First-principles data

intermetallic Ru$_3$Al [Fm$\bar{3}$m, No. 225] was studied in AM05, where its mean atomic volume equals 14 A^3/atom.